DFT results

Calculations on TiFeLaSrO6 (F-43m) (+0.75% uniaxial strain along [111]) with PBEsol yield a density of states within about 0.2 eV of the Fermi level of 0.392 states/eV per atom, a spin polarisation near the Fermi level of -99.99 %, a largest spin moment on one atom of 0.933 μB, an energy relative to the unstrained cell of 0.474 meV/atom and a uniaxial stress, positive in tension of 1.974 GPa.